First-principles data

LiAgHgI4 [P222] by r2SCAN → magnetic moment per atom 0.00 μB/atom
hexagonal CaCl6Ra2 [P-62m, hexagonal] by r2SCAN+rVV10 → ΔH_f -2.89 eV/atom
orthorhombic Ca2F6Ra [Immm, orthorhombic] by HSE06 → calculated E_g^dir 8.39 eV, D_calc 4.78 g/cc, energy relative to the most stable decomposition products 77 meV atom⁻¹
triclinic B3MoO8Rb [P1, triclinic] by HSE06 → calculated E_g^dir 4.08 eV
rhombohedral HfNPZn [R-3m, rhombohedral] by PBEsol → D_calc 8.24 g/cc
hexagonal GaInO3 by a calculation of effective masses (r2SCAN on HSE06's structure, without spin-orbit coupling) → hole effective mass in the lightest direction 1.53 m_e, largest principal effective mass of holes 4.17 m_e, splitting between the top two valence bands at the VBM 0.28 eV, closest approach in energy of the next band to the lowest conduction band in the vicinity of the CBM 1.91 eV, minimum energy spacing between the highest and second-highest valence bands near the band edge 0.01 eV, abs(E_c↑ − E_c↓) 0.00 eV
orthorhombic AuKS5 [Ibam, orthorhombic] by r2SCAN+rVV10 → magnetic moment per atom 0.00 μB/atom
trigonal Li2MoO6Te [P-3, trigonal] by r2SCAN+rVV10 → magnetic moment per atom 0.00 μB/atom
orthorhombic HInSe2 [Cmc21, orthorhombic] by G0W0@r2SCAN (with r2SCAN's spin-orbit coupling added) → calculated lowest direct G₀W₀ quasiparticle gap including SOC 2.24 eV, lowest direct bandgap relative to the fundamental bandgap (one-shot GW with spin-orbit interaction) 0.00 eV
monoclinic AsClSe [P21/c, monoclinic] by HSE06+D3 → V/N 24.8 Å^3/atom
orthorhombic Cs2PtS2 [Immm, orthorhombic] by r2SCAN+rVV10 → calculated electronic band gap 1.48 eV
LaRh4Pt3As3 [P-6m2] by the learned potential PET-MAD, at its own relaxed structure and not DFT's → MLIP equilibrium volume V_0 16.70 Å^3/atom, formation energy of the structure optimised solely with a machine-learnt potential -0.461 eV/atom, ML-predicted energy above hull at the ML-relaxed geometry 279 meV atom⁻¹
orthorhombic CaN3Ti2 [Immm, orthorhombic] by r2SCAN → unscreened plasma frequency ω_p from the r²SCAN functional 2.90 eV, r2SCAN resistivity of a square wire of width 8 nm at 300 K 52.4 μΩ cm, r2SCAN electron-phonon resistivity at 77 K in the Ziman approximation 2.72 μΩ cm, temperature coefficient of resistivity (TCR) due to electron-phonon scattering at 300 K, calculated with r2SCAN 0.487 % per K, electron mean free time in the Drude model at 300 K 12.0 fs, r2SCAN electrical resistivity anisotropy ratio (max/min) 2.63
baddeleyite-type TiO2 [P21/c], gap: G0W0, wavelength: 315, thickness: 500 by an independent-particle absorption spectrum (r2SCAN, shifted to G0W0's gap) → Abbe's number 19.3
rhombohedral HfPbS3 [R3c, rhombohedral] by r2SCAN+rVV10 (remark: without LO-TO splitting) → ω_max(Γ) 425 1/cm
ZnO [P42/mnm] by HSE06 → calculated electronic band gap 2.54 eV [measured: ZnO (phase not stated): band gap 3.37 eV (direct, bulk, approximate)]
rhombohedral LiRu3Th2 [R-3m, rhombohedral] by r2SCAN → ΔH_f -0.18 eV/atom
orthorhombic Ge2O7SrZn2 [Cmcm, orthorhombic] by r2SCAN → V/N 14.4 Å^3/atom
tetragonal GaLiSiTe4 [I-4, tetragonal] by r2SCAN → ΔH_f -0.47 eV/atom
trigonal Br6Na3Sc [P-31c, trigonal] by r2SCAN → static relative permittivity 6.4
tetragonal FeLaOP [P4/nmm, tetragonal] by PBEsol, quasi-harmonic to first order → orientationally averaged linear TEC α at T = 300 K (GGA-PBEsol) 7.3 10⁻⁶/K, PBEsol mean coefficient of linear thermal expansion (CLTE) between 300 and 1000 K 8.2 10⁻⁶/K, GGA-PBEsol mean Grüneisen coefficient at 300 K 1.06
rhombohedral F6LuTl [R-3, rhombohedral] by r2SCAN (remark: without LO-TO splitting) → ω_max(Γ) 568 1/cm
tetragonal Br3Cl3Li4Na2 [P4mm, tetragonal] by r2SCAN → optical permittivity ε_opt 2.82, lowest optical phonon frequency ω_opt(Γ) -44 1/cm, top of the phonon spectrum at Γ with the LO–TO correction applied 374 1/cm
hexagonal CuGaLi [P63/mmc, hexagonal] by PBEsol → ΔH_f -0.24 eV/atom